Calculated properties

- monoclinic ZrNbSe₂Te₂ (space group P2/m): HSE12 calculated bandgap 0.00 eV
- Mg2CdSnS4 (space group R3m): HSE06 calculated bandgap 1.49 eV